First-principles data

Q³ α-cristobalite SiO2(101) surface (4.9 SiOH nm⁻²), band of the symmetric Mo-Cl stretch of Cl bonded to Mo (one mode per cell) at the reacting site before the step O-MoCl4* + SiH4 → O-MoHCl3* + SiH3Cl (earlier: MoCl5 binds at O-H and loses Cl as HCl), 1.6 nm² cell | DFT (PBEsol) (remark: such values missed their lab check in r2SCAN+rVV10) | wave number (harmonic) 403 1/cm